HSE06 on r2SCAN geometries run on glassy InGaZnO4, Zn atom (bonded to 4 O; 3.91 Å from the defect) at an O vacancy holding one H (charge +1; as H on metal; the missing O was bonded to 1 In and 3 Ga; nearest metals Ga at 2.0 Å, Ga at 2.3 Å, Ga at 2.4 Å, In at 2.5 Å and Ga at 3.7 Å) (remark: such values missed their lab check; a learned potential made the glass) finished: C_Q(⁶⁷Zn) = 46.5 MHz